Calculated properties

When La$_2$H$_5$ in I4$_1$/amd, tetragonal is calculated with HSE06, the calculated energy band gap is 0.0 eV.
When the (001) surface of BeP2 in P41212 (8.5 Å film) is calculated with HSEsol, the calculated minimum direct band gap is 2.291 eV.
We ran r2SCAN on the neutral $\mathrm{V_{Mo}}$ defect in W$_3$Mo$_2$GeSi$_9$ in Fmm2, orthorhombic (45-atom cell) and found that its mean outward NN displacement Δr around the defect is -0.039 Å and its maximum host-atom displacement Δr$_{max}$ is 0.144 Å.
When La$_4$InTe$_3$ in I4/mmm, tetragonal is calculated with PBEsol, the DOS within ~0.2 eV of E$_F$ is 0.452 states/eV per atom, the Hill-averaged shear modulus G$_H$ is 27.29 GPa, the polycrystalline Young's modulus (Hill) is 70.64 GPa, the C$_{11}$ is 147.9 GPa, the C$_{12}$ is 13.48 GPa and the C$_{13}$ is 11.63 GPa.
We ran r2SCAN+D3(BJ) on the neutral $\mathrm{Hf_{i}}$ defect in Hf$_3$ZrSe$_3$Te$_5$ in P3m1, trigonal (48-atom cell) and found that its maximum host-atom displacement Δr$_{max}$ is 0.197 Å.
We ran PBEsol on the (100) surface of CoCu in P4/nmm (5.4 Å film) and found that its surface formation energy is 2.3 J/m².
When LiNbO3-type ZnGeO3 in R3c is calculated with rigid-ion Morse (force field), the volume per atom is 9 Å3/atom.
We ran r2SCAN on Co$_3$Ni$_2$(0001) surface in R-3m, rhombohedral (10.0 Å film) and found that its DOS within ~0.2 eV of E$_F$ is 0.895 states/eV per atom, its near-E$_F$ spin polarization is -67.77 % and its maximum local spin moment is 1.967 μ_B.
We ran HSE06 on InAl$_2$BP$_4$ in Amm2, orthorhombic and found that its calculated energy band gap is 1.3 eV.
We ran r2SCAN+D3(BJ) on Nb2MoVS8 in P-6m2 and found that its a-axis length is 3.257 Å and its length of lattice vector c is 24.37 Å.
We ran r2SCAN on the neutral $\mathrm{V_{Cs}}$ defect in Cs$_2$TaOCl$_5$ in I4mm, tetragonal (36-atom cell, from the pure elements) and found that its ΔE$_f$ is 6.0 eV.
We ran PBEsol on Hf$_3$In$_5$ in Cmmm, orthorhombic and found that its speed of sound (shear waves, polycrystal) is 2.150 km/s and its elastic Debye temperature θ$_D$ is 257.7 K.
We ran MACE-MPA-0 (machine-learned potential) on the neutral $\mathrm{V_{O}}$ defect in SrTeO$_4$ in I4$_1$/a, tetragonal (24-atom cell, from the pure elements) and found that its ΔE$_f$ is 1.2 eV.
When the $\mathrm{Sn_{Ga}}$ defect (site 2 of 4) in Ga$_4$Al$_4$As$_5$Sb$_3$ in P3m1, trigonal (1 in 12) is calculated with N12 (remark: doubtful), the total spin moment per cell is 0.224 μ_B and the maximum local spin moment is 0.032 μ_B.
We ran revM06 on the neutral $\mathrm{P_{i}}$ defect in Al$_7$P$_4$As$_3$ in P1, triclinic (28-atom cell) (remark: doubtful: a hybrid seldom loses a moment, so this one has probably kept a false state from its start) and found that its calculated maximum gap around the Fermi energy is 1.370 eV, its calculated HOMO-LUMO gap is 0.000 eV, its total spin moment per cell is 0.000 μ_B and its maximum local spin moment is 0.000 μ_B.
When the neutral $\mathrm{In_{Nb}}$ defect (site 2 of 2) in Nb$_4$NiInC$_2$ in P-6m2, hexagonal (32-atom cell) is calculated with r2SCAN, the mean outward NN displacement Δr around the defect is 0.056 Å and the maximum host-atom displacement Δr$_{max}$ is 0.341 Å.